amorphous SiO2 with a methylated surface, used as a model of SiOCH, having 2.8 Si-CH3 and 1.4 OH per square nanometer, reaction O-H* + Ir(MeCp)(chd) → O-Ir(MeCp)(chd·H)* (Ir(MeCp)(chd) = (1,3-cyclohexadiene)(methylcyclopentadienyl)iridium), 10 Pa gas pressure, 1.45 nm² cell; transition-state theory on HSE06-D3(BJ)//r²SCAN+rVV10 (remark: r2SCAN+rVV10 missed its lab check on sticking probabilities; one patch of a glass that a learned potential made; the slab may have a lower form); Arrhenius activation energy of the reaction from the adsorbed state (250 °C): 1.50 eV; log10 of the rate constant of the reaction from the adsorbed state in s⁻¹ (250 °C): -3.0; log10 of the reverse rate constant in s⁻¹ (250 °C): 2.3; log10 of the forward rate per site in s⁻¹, ignoring the reverse reaction (250 °C): -9.1
pristine TiN(100), reaction [C2H5O]* + Mo(CO)6 → [C2H5O]Mo(CO)5* + CO at a full inhibitor layer of ethanol (bound by EtOH → C2H5O* + ½ H2; 6.7 per nm²), 10 Pa gas pressure, 1.78 nm² cell; transition-state theory on optB88-vdW//r²SCAN+rVV10 (remark: not checked against measurements; from a constrained structure, not a true saddle; its electronic state is in doubt; with estimated vibrations); log10 of the rate constant of the reaction from the adsorbed state in s⁻¹ (250 °C): -31.2
bare Ru(0001), H2O adsorbed on a full inhibitor layer of CF3COOH (bound by CF3COOH → C2O2F3* + ½ H2; 6.3 per nm²), 1.57 nm² cell; transition-state theory on r²SCAN+rVV10 (remark: this method missed its lab check on layers' densities and losses); Arrhenius activation energy of molecular desorption (250 °C): 1.22 eV; log10 of the prefactor of molecular desorption in s⁻¹ (250 °C): 17.2; log10 of the rate constant of molecular desorption in s⁻¹ (150 °C): 2.7; log10 of the rate constant of molecular desorption in s⁻¹ (250 °C): 5.4; log10 of the rate constant of molecular desorption in s⁻¹ (350 °C): 7.3; log10 of the rate constant of molecular desorption in s⁻¹ (450 °C): 8.7
bare CoSi2(111), ending in a Si-Co-Si trilayer, reaction [C5H14NSi]* + Ru(tmm)(CO)3 → [C5H14NSi]Ru(tmm)(CO)2* + CO (Ru(tmm)(CO)3 = tricarbonyl(trimethylenemethane)ruthenium) at a full inhibitor layer of (dimethylamino)trimethylsilane (bound by SiMe3(NMe2) → SiC5H14N* + H*; 2.7 per nm²), less one molecule per cell,, 1.10 nm² cell, gas at 10 Pa; transition-state theory on r²SCAN+rVV10 (remark: not checked against measurements; from a constrained structure, not a true saddle; with estimated vibrations); log10 of the prefactor of the reaction from the adsorbed state in s⁻¹ (250 °C): 10.7; log10 of the rate constant of the reaction from the adsorbed state in s⁻¹ (250 °C): -17.0
bare Cu(111), reaction C2H2N3* + H2O → triazole + OH* at a full inhibitor layer of 1,2,4-triazole (bound by triazole → C2H2N3* + ½ H2; 5.4 per nm²), 1.48 nm² cell, gas at 10 Pa; transition-state theory on r²SCAN+rVV10 (remark: this method missed its lab check on layers' densities and losses; an upper limit; from a constrained structure, not a true saddle; includes a rearrangement of the surface; other bonds change too; with estimated vibrations); Arrhenius activation energy of the reaction from the adsorbed state (250 °C): 0.35 eV; log10 of the prefactor of the reaction from the adsorbed state in s⁻¹ (250 °C): 15.3; log10 of the rate constant of the reaction from the adsorbed state in s⁻¹ (250 °C): 12.0
amorphous Al2O3 with 7.2 OH/nm², trimethylindium adsorbed on a full inhibitor layer of aniline (bound by aniline + OH* → C6H6N* + H2O; 4.5 per nm²), less one molecule per cell,, A = 1.11 nm² per cell; transition-state theory on r²SCAN+rVV10 (remark: not checked against measurements; one patch of a glass that a learned potential made; the slab has a lower form; with estimated vibrations); Arrhenius activation energy of molecular desorption (250 °C): 1.16 eV; log10 of the prefactor of molecular desorption in s⁻¹ (250 °C): 20.5; log10 of the rate constant of molecular desorption in s⁻¹ (150 °C): 6.7; log10 of the rate constant of molecular desorption in s⁻¹ (250 °C): 9.4; log10 of the rate constant of molecular desorption in s⁻¹ (350 °C): 11.1
amorphous HfO2 with 6.7 OH/nm², reaction Hf(NEtMe)4 → HfC12H32N4(H)* (in which the surface's O-H bond parts, with what it took from the surface in brackets; Hf(NEtMe)4 = tetrakis(ethylmethylamido)hafnium), A = 1.19 nm² per cell; ωB97M-V//r²SCAN+rVV10 (remark: r2SCAN+rVV10 missed its lab check on barriers; crowded by its periodic images; includes a rearrangement of the surface; one patch of a glass that a learned potential made); activation barrier (from the adsorbed state): 0.71 eV
wurtzite CoO(0001) with 5.7 bridging OH per nm² (a model of native cobalt oxide), reaction HfCp(NMe2)3 → Hf(C5H5)(NMe2)2* + NMe2* (HfCp(NMe2)3 = (cyclopentadienyl)tris(dimethylamido)hafnium), A = 1.40 nm² per cell; HSE06-D3(BJ)//r²SCAN+rVV10 (remark: not checked against measurements); reaction energy (from the separated reactants to the adsorbed products): -1.72 eV
H-passivated Si(100)-2×1 with each dimer atom bonded to one H, reaction MoO2(acac)2 → MoC10H14O5* + O* (MoO2(acac)2 = bis(acetylacetonato)dioxomolybdenum), 10 Pa gas pressure, 2.36 nm² cell; transition-state theory on optB88-vdW//r²SCAN+rVV10 (remark: r2SCAN+rVV10 missed its lab check on sticking probabilities; other bonds change too); log10 of the reverse rate constant in s⁻¹ (250 °C): 0.2
bare W(110), reaction C8H10N* + H2O → PhNMe2 + OH* at a full inhibitor layer of N,N-dimethylaniline (bound by PhNMe2 → C8H10N* + ½ H2; 2.0 per nm²), 1.48 nm² cell; r²SCAN+rVV10; zero-point correction to the transition-state energy (relative to the separated reactants): 0.01 eV
amorphous MoO3 with 4.1 OH per nm² (a model of molybdenum's native oxide), carrying the product of Ru(dmbd)(CO)3 → Ru(dmbd)(CO)2* + CO, reaction Ru(dmbd)(CO)2* + H2 → RuH(CO)2(dmbd·H)*, A = 1.46 nm² per cell; optB88-vdW//r²SCAN+rVV10 (remark: not checked against measurements; from a constrained structure, not a true saddle; its electronic state is in doubt; one patch of a glass that a learned potential made; the precursor's own reaction is doubtful); activation barrier (from the adsorbed state): 0.75 eV; transition-state energy (relative to the separated reactants): 0.84 eV
clean Co(0001) surface, bis(cyclopentadienyl)dimethylhafnium adsorbed, A = 0.84 nm² per cell; rev-vdW-DF2//r²SCAN+rVV10 (remark: this method missed its lab check on desorption); molecular adsorption energy (negative if bound): -1.01 eV
model native oxide of W: a-WO3, 4.1 OH nm⁻², reaction C6H11O* + H2O → C6H12O + OH* at a full inhibitor layer of 3-hexyne (bound by hexyne + H* → C6H11*; 2.7 per nm²), 10 Pa gas pressure, 1.46 nm² cell; transition-state theory on HSE06-D3(BJ)//r²SCAN+rVV10 (remark: r2SCAN+rVV10 missed its lab check on layers' densities and losses; one patch of a glass that a learned potential made); Arrhenius activation energy of the reaction from the adsorbed state (250 °C): 1.51 eV; log10 of the rate constant of the reaction from the adsorbed state in s⁻¹ (250 °C): -3.5; log10 of the reverse rate constant in s⁻¹ (250 °C): 2.1; log10 of the reaction probability per collision (250 °C): -16.9
Mo(110) with a (2×1) array of threefold-coordinated O adatoms at a coverage of 0.5 ML, reaction [C6H5N]H* + Ru(EtCp)2 → [C6H5N]Ru(EtCp)* + EtCpH (Ru(EtCp)2 = bis(ethylcyclopentadienyl)ruthenium) at a full inhibitor layer of aniline (bound by aniline → C6H6N* + ½ H2; 3.9 per nm²), less one molecule per cell,, 10 Pa gas pressure, 1.82 nm² cell; transition-state theory on rev-vdW-DF2//r²SCAN+rVV10 (remark: not checked against measurements; from a constrained structure, not a true saddle; the final products' energy is unknown; with estimated vibrations); log10 of the net rate per site in s⁻¹, ignoring competing reactions (150 °C): -48.9; log10 of the net rate per site in s⁻¹, ignoring competing reactions (250 °C): -39.7; log10 of the net rate per site in s⁻¹, ignoring competing reactions (350 °C): -33.5
amorphous TiO2 with 4.1 OH per nm², carrying the product of O-H* + Ru(cymene)(chd) → O-Ru(cymene)(chd·H)*, reaction Ru(cymene)(chd·H)* + H2 → RuH(cymene)* + chd·H2, 1.46 nm² cell; HSE06-D3(BJ)//r²SCAN+rVV10 (remark: not checked against measurements; one patch of a glass that a learned potential made); reaction energy (from the separated reactants to the adsorbed products): 0.17 eV; reaction energy (from the separated reactants to the separated products): 1.15 eV; reaction energy (from the separated reactants to the separated products, with the surface annealed): 1.03 eV; desorption energy of the gaseous product: 0.98 eV